{"compound": "Hf1 N4 W2 Zr1", "space_group": "P-6m2", "system": "SL with (m, n) = (1, 1)", "method": "DFT-PBEsol", "density [g/cm³]": 13.24, "mean distance to the nearest neighbour [Å]": 2.191, "lattice constant a [Å]": 2.925, "lattice constant c [Å]": 11.74, "mean distance from Hf to its 6 nearest neighbours [Å]": 2.314, "mean distance from Zr to its 6 nearest neighbours [Å]": 2.354}
{"compound": "lanthanum gallate", "space_group": "Pm-3m", "method": "PBEsol+D3", "remark": "doubtful", "hole mass (harmonic mean over directions) [m_e]": 0.887}
{"compound": "Al1 Sb1 Ti2", "space_group": "Pmmm", "method": "PET-OMat-S (machine-learned potential)", "elastic Debye temperature [K]": 327.3}
{"compound": "Au2 B4 C4 In1 Li1", "space_group": "P-3m1", "system": "SL with (m, n) = (1, 1)", "method": "DFT (LDA)", "calculated band gap [eV]": 0.00}
{"compound": "Cd1 Se1 Si1 Te2", "system": "2D form", "method": "rSCAN", "remark": "doubtful", "work function [eV]": 4.70}
{"compound": "Mg2ZnCdO4", "space_group": "P-4m2", "system": "1 + 1 superlattice", "method": "DFT-PBEsol", "mean electronic relative permittivity": 4.207, "long-wavelength refractive index (mean over directions)": 2.051}
{"compound": "platinum ditelluride", "system": "2D form", "method": "DFT (LDA)", "electron affinity [eV]": 4.33}
{"compound": "Ga1 In1 S1 Se1", "system": "2D form", "method": "DFT (LDA)", "remark": "doubtful", "electron affinity [eV]": 4.39}
{"compound": "Bi1 Sb1 Se2 Te1", "system": "2D form, bilayer, 0° twist, Se atop Se", "method": "HSEsol", "remark": "doubtful", "ionization energy [eV]": 5.79}
{"compound": "C2 Cd1 O6 Zn1", "space_group": "R-3", "system": "SL with (m, n) = (1, 1)", "method": "MACE-MPA-0 (machine-learned potential)", "formation energy [eV per atom]": -1.55}
{"compound": "Ag1 Cl2 Na1", "space_group": "P4/nmm", "system": "SL with (m, n) = (4, 4)", "method": "DFT-r2SCAN", "volume [Å³ per atom]": 21.5}
{"compound": "tin diselenide", "system": "2D form, parallel-stacked bilayer, Se on top of Sn", "method": "PBE+D3(BJ)", "lattice constant a [Å]": 3.829, "mean distance to the nearest neighbour [Å]": 2.728, "height between the outermost atoms [Å]": 9.437, "spacing of the two layers' centres [Å]": 6.240}
{"compound": "FeCoPdNi", "space_group": "Pmmm", "method": "MACE-MPA-0 (machine-learned potential)", "volume [Å³ per atom]": 12.5}
{"compound": "ordered NbS1.5Te0.5", "space_group": "P3m1", "method": "DFT (LDA)", "remark": "doubtful", "density of states within about 0.4 eV of the Fermi level [states/eV per atom]": 0.758}
{"compound": "Al1 B1 N1 P1", "space_group": "P-6m2", "method": "PET-OMat-S+D3(BJ) (machine-learned potential)", "volume [Å³ per atom]": 14.0}
{"compound": "Bi1 Sb1 Se1 Te2", "system": "2D form, bilayer, 0° twist, Te atop Te", "method": "DFT-HSE06", "remark": "doubtful", "ionization energy [eV]": 5.10}